{"formula": "monoclinic ZrO2", "case": "Au substituting for Zr (Au_{Zr}), charge -2, spin 1/2, about C1 symmetry, nucleus: O with 2 Zr at 1.98 to 2.12 Å and 1 Au at 2.06 Å, 2.06 Å from the atom with the most spin", "xc": "r²SCAN on HSE06 geometries", "¹⁷O quadrupolar coupling constant C_Q [MHz]": -4.15, "spin density integrated over the atom's Voronoi cell [electrons]": 0.092}
{"formula": "m-HfO2", "case": "W–O defect pair (W_{Hf}–O_{i}), charge -1, spin 1/2, about C1 symmetry, nucleus: O with 1 W at 1.99 Å and 2 Hf at 2.07 to 2.14 Å, 1.99 Å from the atom with the most spin", "xc": "r²SCAN on HSE06 geometries", "¹⁷O quadrupolar coupling constant C_Q [MHz]": -3.24, "spin density integrated over the atom's Voronoi cell [electrons]": 0.048}
{"formula": "alpha-Al2O3", "case": "Mg–Zn defect pair (Mg_{Al}–Zn_{Al}), charge -1, spin 1/2, about C1 symmetry, nucleus: O with 3 Al at 1.82 to 1.96 Å and 1 Mg at 2.09 Å, 2.73 Å from the atom with the most spin", "xc": "DD-PBE0 on HSE06 geometries", "remark": "HSE06, which gave the structure, may spread the hole too far; the sign means little, as η is near 1", "¹⁷O quadrupolar coupling constant C_Q [MHz]": -1.79}